Computed values

the Σ3 (55-1)/(117)[1-10] asymmetric tilt grain boundary in bcc W
functional: PBEsol + Landauer transport
remark: the same calculation in r2SCAN missed its lab check
areal resistance: 1.44 fΩ m²
average reflection probability R for electrons incident from the (55-1) grain: 55.5 %
average reflection probability R for electrons incident from the (117) grain: 58.7 %
G/A (Landauer): 0.3968 ×10¹⁵ S/m²

W2N (fcc metal with ordered N in half of its octahedral holes)(001) / fcc Ir(111) junction, lower crystal first, 5:15 ratio of surface cells, max. strain 2.1%, 4° between close-packed directions of adjacent crystals
functional: r²SCAN + Landauer transport
remark: this method missed its lab check on sharp joins of pure metals; an idealized interface; may not be converged; it has moments that may be an artifact; a lower structure may exist
areal resistance: 2.33 fΩ m²
mean electron reflection coefficient for incidence from the bottom W2N layer: 57.0 %
electron reflection coefficient R (mean), top Ir side incidence: 84.3 %
G/A (Landauer): 0.3035 ×10¹⁵ S/m²